Calculated properties

An O atom (bonded to 1 In, 1 Ga and 2 Zn; 3.38 Å from the defect) at an O vacancy (charge +2; the missing O was bonded to 1 Ga and 2 Zn; nearest metals Ga at 2.5 Å, Zn at 2.8 Å, Zn at 2.9 Å, In at 3.0 Å and Ga at 3.7 Å) in low-density amorphous InGaZnO4 (4.75 g/cm³) was studied in DFT-r2SCAN (remark: such values missed their lab check; a learned potential made the glass), where its ¹⁷O quadrupolar coupling constant C_Q equals 1.95 MHz and its asymmetry parameter η of the electric field gradient tensor equals 0.70.